| Crystal | Case | Method | net Bader charge of one hafnium atom located 5.4 Å from the centre of the defect [e] | net Bader charge of one hafnium atom located 5.5 Å from the centre of the defect [e] |
|---|---|---|---|---|
| monoclinic hafnium oxide | Sn(Hf)–N(i) pair, q = -1, 3-fold coordinated O site, host O–Hf bond lengths 2.04–2.14 Å | r2SCAN | 2.65 | 2.64 |